Simulation summary

ZrTiSb (P4/nmm, No. 129)
functional: HSE12s
density of states within about 0.2 eV of the Fermi energy: 0.510 states/eV per atom

YAg2Al (Fm-3m, No. 225)
functional: WC
density of states within about 0.2 eV of the Fermi energy: 0.361 states/eV per atom
mean Fermi speed: 6.750 10⁵ m/s

InYAl (P63/mmc)
functional: DFT (LDA)
density of states within about 0.2 eV of the Fermi energy: 0.404 states/eV per atom

ScAg2Si2 (I4/mmm, No. 139)
functional: vdW-DF-C09
density of states within about 0.2 eV of the Fermi energy: 0.285 states/eV per atom

Ti2ZnN (R-3m, No. 166)
functional: HSE12s
density of states within about 0.2 eV of the Fermi energy: 0.430 states/eV per atom
mean Fermi speed: 3.931 10⁵ m/s

V6WGe (Pm-3)
functional: DFT-PBEsol
density of states within about 0.2 eV of the Fermi energy: 0.832 states/eV per atom
Hill shear modulus: 83.33 GPa
Hill-averaged Young's modulus: 220.5 GPa
second-order elastic constant C11: 318.1 GPa
second-order elastic constant C12: 152.2 GPa
second-order elastic constant C44: 83.57 GPa

dititanium carbide (Cmcm, No. 63), in the Ti2O lattice
functional: OFR2
density of states within about 0.2 eV of the Fermi energy: 0.585 states/eV per atom

Rh2PtAl3 (P4/mmm, No. 123)
functional: vdW-DF3-opt1
density of states within about 0.2 eV of the Fermi energy: 0.440 states/eV per atom